Q: What does r2SCAN+rVV10 give for TlCl(100) (Pm-3m)/ZnO(11-20) (P6_3mc)?
A: The interface separation energy is 0.466 J/m^2, the shortest interatomic distance across the interface is 2.55 Å and the interfacial dipole shift is -0.784 eV.

Q: What does r2SCAN+rVV10 give for monolayer W0.75Mo0.25Se2 stacked on monolayer PtSe2?
A: The interlayer binding energy per unit area is 15.9 meV/Å², the interlayer distance is 3.49 Å and the dipole-induced potential step at the interface is -0.0637 eV.

Task: estimate the dielectric-dependent PBE0 result for amorphous Nd0.8Sc0.2O1.5 on top of GaN (remark: a learned potential made the glass; 4f levels left out).
Answer: calculated Eg (insulator) 5.16 eV

Task: estimate the r2SCAN+rVV10 with HSE06 band edges result for the MgV2O6(001) (C2/m)/InP(110) (F-43m) interface.
Answer: valence band offset of MgV2O6 with respect to InP -2.05 eV and conduction band offset of MgV2O6 with respect to InP 0.547 eV